{"formula": "Cs2ZnS2", "sg": "Ibam, No. 72", "case": "Ba_Cs, 1 out of 12", "xc": "r2SCAN", "theoretical energy separation between the highest filled and lowest empty states [eV]": 0.000}
{"formula": "Hg2ZnS2Se", "sg": "Cm, No. 8", "case": "Sb_S (site 4 of 4), 1 out of 12", "xc": "r2SCAN", "theoretical energy separation between the highest filled and lowest empty states [eV]": 0.000}
{"formula": "In6AlAs6Sb", "sg": "R3m, No. 160", "xc": "optB88-vdW", "theoretical energy separation between the highest filled and lowest empty states [eV]": 0.000}
{"formula": "Rb2K2RhO4", "sg": "C2/m", "case": "Cr substituting for Rh, 1 in 4", "xc": "r2SCAN0", "theoretical energy separation between the highest filled and lowest empty states [eV]": 2.273, "net μ_spin per cell [μ_B]": 9, "largest atomic spin magnetic moment [μ_B]": 1.589}